Simulation summary

r²SCAN+rVV10 gives polar o-HfO2 with 18.8% of the cations replaced by Al and 4.69% of the O sites left vacant as compensation (zero stress, single Hf26Al6O61 SQS, homogeneous polarization switching via Pbcm, O ions crossing the cation planes) (remark: the polar phase is strongly distorted) a V/N_cation at the transition state of 31.64 Å^3 and a calculated energy gap (at the transition state) of 3.59 eV. r²SCAN+rVV10 predicts that polar orthorhombic (Pca21) ZrO2 with La on 12.5% of the cation sites and Nb on 12.5% of the cation sites (stress-free, one quasi-random Zr24La4Nb4O64 cell) (remark: the polar phase is strongly distorted) has a volume/cation of 35.57 Å^3 and a mean polar shift of the anions from ideal fluorite positions of 0.162 angstrom. r²SCAN+rVV10 gives zinc blende AlN with In on 4.17% of the cation sites (stress-free, one quasi-random Al46In2N48 cell) a volume/cation of 21.15 Å^3. r²SCAN+rVV10 predicts that Ca-doped monoclinic HfO2 (P21/c) with Ca on 3.12% of cation sites and charge-compensating vacancies on 1.56% of O sites (in-plane lattice fixed to the polar phase's (111) plane at 0% biaxial strain, most stable orientation of this phase, one Hf31CaO63 special quasirandom structure) (remark: the monoclinic phase is strongly distorted) has a volume/cation of 34.99 Å^3 and a mean in-plane stress (tensile positive) of 2.4 GPa.